Crystal; System; Theory; Remark; Stable charge across the gap of In0.5Ga0.5As [e]
O on As's site near the interface of Al2O3 on As-terminated In0.5Ga0.5As(001); 7.3 Å into the In0.5Ga0.5As from interface 1, the upper As-terminated (001) face of In0.5Ga0.5As against Al2O3, at a site bonded to 2 Ga + 2 In; r2SCAN; "one site in one model; shallow levels aren't counted"; 1